## ordered Hf0.5Zr0.5O2 in Pc, Si replacing Hf paired with a missing Hf atom, polar orthorhombic phase, Hf and Zr in alternate (001) planes, charge -4, C1 symmetry, local vibrational mode: the 3rd highest of 3, mainly a stretch of O-Si
r²SCAN results
remark: may lie within the host's longitudinal optical band
mode kinetic energy fraction on O at 1.66 Å from the defect's Si: 0.53
mode kinetic energy fraction on the defect Si: 0.13
mode kinetic energy fraction on O at 1.65 Å from the defect's Si: 0.10
mode kinetic energy fraction on O at 1.58 Å from the defect's Si: 0.07
mode kinetic energy fraction on O at 1.70 Å from the defect's Si: 0.07

## AlN (aluminium nitride), Pt replacing Al, spin magnetic moments of 1 and 0 μB in charge states -2 and -3, respectively
r²SCAN results
remark: such values missed their lab check
E_rel (q = -2, from the q = -3 geometry): 0.88 eV
HR factor, q = -2, starting at the q = -3 geometry: 48
effective mode energy in charge state -2, one-dimensional -2/-3 configuration coordinate: 15 meV
E_rel (q = -3, from the q = -2 geometry): 0.92 eV
HR factor, q = -3, starting at the q = -2 geometry: 42
effective mode energy in charge state -3, one-dimensional -2/-3 configuration coordinate: 18 meV

## a-GaZnO (Ga:Zn = 2:1), Ga atom (bonded to 4 O; to 5 O without the defect; 3.49 Å from the defect) at an O vacancy (charge +2; the missing O was bonded to 2 Ga and 1 Zn; nearest metals Zn at 1.8 Å, Ga at 2.1 Å, Ga at 2.6 Å, Zn at 3.0 Å and Ga at 3.3 Å)
r²SCAN results
remark: not checked against measurements; a learned potential made the glass; without the cell's charged background, about 0.2 eV higher per unit of positive charge; with the core hole its sign may differ
initial-state Ga 1s core-level binding energy shift relative to the Ga average in the defect-free film: 0.17 eV
ΔEB(Ga 1s, initial state) with respect to the same site in the defect-free cell: -0.29 eV

## cubic Sc2O3 in Ia-3, Au on Sc's site, on the 24d site with 6 O neighbours at a mean 2.12 Å
DD-RSH-CAM results
free-to-bound emission linewidth at room temperature (hole capture in charge state -1): 0.78 eV

## the reaction Si2Cl6* → SiCl2SiCl3* + Cl* on Co/Si-terminated CoSi(100) precovered with 2.6 acac per nm², 1.56 nm² cell, acac: acetylacetonate
optB88-vdW//rev-vdW-DF2 results
remark: the same calculation in rev-vdW-DF2 missed its lab check on clean surfaces' barriers; getting through the layer probably has a higher barrier; it binds differently on the clean surface; the clean surface's cell may differ in width
difference in gas-referenced transition-state energy between the covered and clean surfaces (covered − clean): 1.58 eV

## the reaction RuCl4* → RuCl3* + Cl* on Ru/Si-terminated CsCl-type RuSi(110) precovered with 6.2 Cl per nm², 0.97 nm² cell
RPBE//rev-vdW-DF2 results
remark: the saddle has no imaginary mode on a rigid slab; the surface itself rearranges; the layer rearranges into a higher form than its reference, and a lower one may exist; the search may have missed a lower arrangement of the layer; the top lies below the separated reactants or products
difference in gas-referenced transition-state energy between the covered and clean surfaces (covered − clean): 2.68 eV

## metastable Al-terminated θ-CuAl2(001)/N-terminated WC-type TaN(0001) coincidence interface with Si substituting for Al, 1.08 nm² of interface per solute atom, surface cell ratio 3:15, relative rotation 15°, residual TaN strain 0.1% / -3.7%
RPBE results
remark: not checked against measurements; an idealized interface, with no sites tried inside the TaN; the clean interface may be only metastable; a lower structure may exist
impurity segregation energy at the most favourable site with respect to a substitutional lattice site in bulk CuAl2 (negative = exothermic): -0.31 eV

## bulk fcc Cu without defects, tensile test along the (11-1) normal at 0 K with fixed in-plane lattice parameters and no shear, slip prevented by using the smallest cell, tension taken as positive
RPBE results
tensile stress at 30% strain: 17.0 GPa

## the reaction cyclo[CH2CH2CHCHCH]* → CpH* + H* on Ir(100)
harmonic transition-state theory on rev-vdW-DF2 results
remark: this method missed its lab check on barriers
lg(k_fwd/s⁻¹) at 200 °C: 12.5
lg(k_fwd/s⁻¹) at 300 °C: 12.7
lg(k_fwd/s⁻¹) at 400 °C: 12.7
log10 kb (s⁻¹ per site, unit coverages) at 300 °C: 4.8

## O_i in the interfacial region of SiO2 on Si(110), 0.3 Å into the amorphous SiO2 from interface 1, bonded to 2 Si at charge 0, Fermi level at the VBM of Si, against O2 molecules
HISS results
remark: one site in one model; the defect moves or rebonds away from this site; not checked against measurements
E_f (q = 0): -3.67 eV

## nitrogen vacancy near the Si3N4/GaN(1-100) interface, GaN side of interface 2, depth 1.6 Å, 4 Ga first neighbours
r²SCAN results
remark: one site in one model; one charge is only metastable; the same calculation in HSE06 missed its lab check
ε(-1/-2) − E_VBM, GaN: 3.45 eV

## wurtzite GaN in P63mc, Sc on Ga's site next to interstitial H, in its lowest form at each charge
DD-r2SCAN results
remark: not checked against measurements
E(1+/1-) - E_VBM: 2.97 eV
d(ET − EV)/dp, +1/-1 level: 2 meV/GPa
∂(E_CBM − ε(+1/-1))/∂P: 36 meV/GPa